[r2SCAN-D4//PBE0-D3(BJ)] gas-phase reaction Si(NMe2)3(NiPr2) → Si(NHiPr)(NMe2)3 + propene (remark: not checked against measurements): ΔH^‡(298 K), single step = 280.3 kJ mol⁻¹